DFT results

ZrSi2 (space group Cmcm), cleavage on the (010) plane, C49 structure, axes c < a < b | r²SCAN (remark: this method missed its lab check; leaves out plastic flow and lattice trapping) | mode I critical stress intensity factor from the Griffith criterion, minimized over crack-front directions: 0.80 MPa m^0.5 | ideally brittle (Griffith) mode I toughness, maximised over crack front orientation: 0.81 MPa m^0.5
Pd$_2$Al$_3$ (space group #164), cleavage along the (11$\bar{2}$0) plane, D5_13-type | r²SCAN (remark: this method missed its lab check; leaves out plastic flow and lattice trapping) | mode I critical stress intensity factor from the Griffith criterion, minimized over crack-front directions: 0.78 MPa m^0.5 | ideally brittle (Griffith) mode I toughness, maximised over crack front orientation: 0.80 MPa m^0.5
zirconium (space group #194), cleavage along the (0001) plane | r²SCAN (remark: this method missed its lab check; r2SCAN probably overstates the clean faces' magnetism; leaves out plastic flow and lattice trapping) | ideal brittle (Griffith) fracture toughness under mode I loading: 0.64 MPa m^0.5
hafnium disulfide (space group #164), cleavage along the (10$\bar{1}$0) plane, 1T structure | r²SCAN+rVV10 (remark: this method missed its lab check; may depend on the slab's thickness; leaves out plastic flow and lattice trapping) | mode I critical stress intensity factor from the Griffith criterion, minimized over crack-front directions: 0.334 MPa m^0.5 | ideally brittle (Griffith) mode I toughness, maximised over crack front orientation: 0.481 MPa m^0.5